DFT results

With PBEsol, we obtain for the (110) surface of Zn3Cu2Nb (space group P4/mmm, no. 123) (4.0 Å slab) a surface energy of 1.64 J/m².
With HSE06+D3(BJ), we obtain for ReWMoTaSe8 (space group Pmm2, no. 25) a volume of 18.8 Å³ per atom.